DFT results

When B segregated to the Σ3(110) twist grain boundary of bcc Mo (most stable site, one solute atom per 0.84 nm²) is calculated with r2SCAN, the minimum B-Mo distance from the solute is 2.07 Å, the Q_Bader(B solute) is -1.11 e and the V_Vor(B solute) is 9.7 Å³.